[r2SCAN + SOC] Dy2B4C (space group Immm) (remark: The undoped crystal's own electrons and holes change the coefficient by 10 μV/K or more up to 10²¹ per cm³ at 300 K, up to 10²¹ at 600 K and up to 10²¹ at 900 K, and the second set's often at heavier doping and lower temperature too. Those values, of which some even have their sign reversed, hang on the overlap, and on giving electrons and holes the same relaxation time. r2SCAN can close a real gap): c-axis electrical conductivity per relaxation time σ/τ of the undoped material at 300 K = 430 ×10¹⁸ per Ω m s, c-axis electrical conductivity per relaxation time σ/τ of the undoped material at 600 K = 420 ×10¹⁸ per Ω m s, c-axis electrical conductivity per relaxation time σ/τ of the undoped material at 900 K = 420 ×10¹⁸ per Ω m s
[r2SCAN + SOC] lithium phosphinate (space group C2/m), electron carriers: maximum S²σ/τ at 300 K = 12 ×10¹⁰ W/(m K² s), maximum S²σ/τ at 600 K = 32 ×10¹⁰ W/(m K² s), maximum S²σ/τ at 900 K = 54 ×10¹⁰ W/(m K² s)
[r²SCAN] Bi2GdO4I (space group P4/mmm), at 300 K: phonon thermal conductivity in the a direction inside one 100 nm grain = 6.1 W/(m·K), intragranular κ_lat along the b axis (grain size 100 nm) = 6.1 W/(m·K), lattice contribution to the thermal conductivity along c within one grain of size 100 nm = 0.80 W/(m·K)
[r²SCAN] Na3Fe2S4 (space group Pnma): rms displacement u_rms of Na along [100] at T = 298 K = 0.150 Å, rms displacement u_rms of Na along [010] at T = 298 K = 0.160 Å, rms displacement of Na along c at 298 K = 0.163 Å, rms displacement u_rms of Fe along [100] at T = 298 K = 0.108 Å, rms displacement u_rms of Fe along [010] at T = 298 K = 0.097 Å, rms displacement of Fe along c at 298 K = 0.116 Å